substrate-free ZrO$_{2}$ film 5 cation layers thick, cut parallel to the (101) plane of the monoclinic P21/c crystal, nothing adsorbed on either face
functional: r²SCAN+rVV10
remark: not checked against measurements
surface energy γ (mean of both faces): 1.9 J m⁻²
excess energy over the monoclinic bulk crystal (space group P21/c): 990.7 meV per cation
absolute difference in E$_{vac}$ between the top and bottom surfaces: 0.00 eV

a free-standing (001) film of 6 cation layers cut from monoclinic (P21/c) HfO2, with 2 × (O added as a peroxide) on each face per 26 Å² cell
functional: one-shot HSE06 on r²SCAN+rVV10 orbitals and geometries
remark: not checked against measurements
surface energy γ (mean of both faces, relative to the crystal and free O2 at 0 K): 2.2 J m⁻²
total energy referenced to the bulk monoclinic (P21/c) crystal and isolated O$_{2}$ molecules at T = 0 K: 597.6 meV per cation
energy change on O$_{2}$ uptake by the bare film to form peroxide, per oxygen atom added (negative if favored): 0.463 eV
ionisation energy change ΔIE from the bare film (bulk band-edge reference, two-face average): 1.12 eV

isolated slab with 6 metal-atom layers built from bulk antipolar Pbca Hf$_{0.5}$Zr$_{0.5}$O$_{2}$ in the (010) orientation, indexing cell: 10.0 × 5.2 × 5.1 Å, cation order: alternating Hf/Zr planes, adsorbates: none
functional: one-shot HSE06 on r²SCAN+rVV10 orbitals and geometries
remark: not checked against measurements
surface energy γ (mean of both faces): 1.7 J m⁻²
excess energy over the monoclinic bulk crystal (space group P21/c): 492.8 meV per cation
bulk energy of the parent phase with respect to monoclinic P21/c bulk: 54.8 meV per cation

isolated TiO$_{2}$(112) slab of 6 cation layers cleaved from bulk anatase (I41/amd), with 3 adsorbed H$_{2}$O per face in a 29 Å² surface unit cell
functional: PBEsol on r²SCAN+rVV10 geometries
remark: the same calculation in r2SCAN+rVV10 missed its lab check
surface energy γ (mean of both faces, relative to the crystal and free H2O at 0 K): -0.7 J m⁻²
average adsorption energy E$_{ads}$ per H$_{2}$O molecule, referenced to the clean slab (negative if favourable): -0.969 eV